[HSE06] Na2LaYS4 (P2/m): computed energy band gap = 3.3 eV
[GW (G0W0 from PBE)] c-boron nitride: computed energy band gap = 6.1 eV; vs observed: band gap 6.4 eV (zincblende, 300 K)
[HSE06+D3] trigonal Ga₃Se₂S (#156), at p = 2 GPa: volume change = -7.229 %
[HISS] LaMnSbO6 (P312), at 6 GPa (remark: doubtful): hole conductivity effective mass (directional harmonic mean) = 4.153 m0
[GFN1-xTB (tight binding)] brookite TiO2 (Pbca), +1.5% biaxial strain in the (001) plane (remark: doubtful): electron effective mass m* = 2.91 m0; vs observed: unstrained TiO2 (anatase, I41/amd): electron mass 1 m_e (smallest effective mass, slightly oxygen-deficient)
[r²SCAN] orthorhombic CaVCrB₆ (#44), +1.6% biaxial strain parallel to (001): DOS near E_F (about ±0.2 eV) = 0.394 states/eV per atom, E(ε) − E(0) = 6.478 meV per atom, average in-plane normal stress (+ tensile, − compressive) = 6.687 GPa
[PBEsol+DMFT] trigonal TiSnPtSe₆ (#149), at p = 6 GPa: largest persistent d-electron local moment in the paramagnet = 0.127 μB, maximum short-time (τ = 0) d-shell moment = 1.437 μB, quasiparticle mass enhancement factor m*/m_b = 1.108
[MACE-MPA-0 (machine-learned potential)] orthorhombic Ti₃TaCo₄Ga₄ (#25): volume per atom = 14 Å³ per atom
[MS-PBEl] C10H2I2O2S2 (P21/c), at 1.5 GPa (remark: doubtful): electron effective mass m* = 2.75 m0
[r²SCAN+SOC] tetragonal Hf₄Ru₃Zn (#123), at p = 8 GPa: volume per atom = 16 Å³ per atom
[GGA-PBEsol] rhombohedral BaZrNi₂Sb₂ (#160): DOS near E_F (about ±0.2 eV) = 0.343 states/eV per atom
[MACE-MPA-0 (machine-learned potential)] monoclinic Rb₂Al₂As₂O (#12): volume per atom = 25 Å³ per atom